LAK on r2SCAN geometries predicts that a Ga atom (bonded to 4 O; 2.60 Å from the defect) at interstitial H (charge -1; as a hydroxyl; nearest metals Zn at 2.4 Å, Ga at 2.4 Å, Ga at 2.4 Å, Zn at 2.5 Å and Ga at 2.6 Å) in non-crystalline Ga-Zn oxide of metal composition Ga:Zn = 2:1 (remark: such values missed their lab check; a learned potential made the glass; metals trap two of the electrons; includes a lasting rearrangement of the glass) has a ⁷¹Ga QCC (C_Q) of -18.9 MHz.

r2SCAN with semicore states gives a Ga atom (bonded to 4 O at 1.82 to 1.86 Å) in non-crystalline In-Ga oxide of metal composition In:Ga = 1:5 (sample 6, generated by quenching, no defect introduced) (remark: such values missed their lab check; a learned potential made the glass) a ⁷¹Ga QCC (C_Q) of 12.5 MHz.